Simulation summary

| Compound | Symmetry | Theory | 11 component of the elastic stiffness tensor in Voigt notation [GPa] | 12 component of the elastic stiffness tensor in Voigt notation [GPa] | 13 component of the elastic stiffness tensor in Voigt notation [GPa] | 33 component of the elastic stiffness tensor in Voigt notation [GPa] | 44 component of the elastic stiffness tensor in Voigt notation [GPa] | 66 component of the elastic stiffness tensor in Voigt notation [GPa] |
|---|---|---|---|---|---|---|---|---|
| Ir4MgLa2Si3 | P-4m2, #115 | r2SCAN | 204 | 163 | 119 | 218 | 66.2 | 58.2 |